| Formula | System | Functional | Shortest Al–Al bond [angstrom] | Longest Al–Al bond length [angstrom] | Al–O bond length to the adsorbate [angstrom] |
|---|---|---|---|---|---|
| clean Al(111) | surface Al atom (bonded to 9 Al, and to O of the adsorbate; 0.2 Å above the adsorbate-free surface's top heavy atom; one of 2 alike) beside intact adsorbed hexafluoroacetylacetone (enol), 0.91 nm⁻² coverage | r²SCAN+rVV10 | 2.80 | 2.98 | 1.80 |